First-principles data

We ran PET-OMat-S (machine-learned potential) on cubic perovskite CsHgF3 (space group Pm-3m) (-3.6% biaxial strain in the (111) plane) and found that its total energy per atom referenced to zero strain is 9.693 meV atom⁻¹ and its average in-plane stress (σxx + σyy)/2 (tensile > 0) is -2.097 GPa.